Task: estimate the r2SCAN+rVV10 result for HfPt2Se5Te in P3m1 (-1.6% biaxial strain in the (0001) plane).
Answer: calculated minimum direct band gap 0.965 eV

Q: What does GW (G₀W₀@HSE06) give for KPSr in F-43m?
A: The calculated minimum direct band gap is 2.782 eV.

Task: estimate the DD-r2SCANH result for LaLuO6Sc2 in P3m1 (on the lattice of LaY2LuO6).
Answer: calculated minimum direct band gap 5.700 eV

Task: estimate the hybrid DFT (HSE06) result for Cl6CsNaSr2 in R3 (on the lattice of NaSr2TlCl6).
Answer: calculated minimum direct band gap 6.517 eV

Q: What does hybrid DFT (HSE06) give for SrCa2In2As4 in C2/m?
A: The calculated minimum direct band gap is 1.138 eV.

Q: What does ωB97X give for Ba2LaTaO6 in R-3 (+2.4% uniaxial strain along [1-100], other dimensions held)?
A: The calculated minimum direct band gap is 10.23 eV.

Task: estimate the hybrid DFT (HSE06) result for InN6Sc4Y in P3m1.
Answer: calculated minimum direct band gap 2.225 eV

Task: estimate the DD-RSH-CAM result for F6SbTl in R-3m (+1.5% shear strain between [1-100] and [11-20]).
Answer: calculated minimum direct band gap 8.343 eV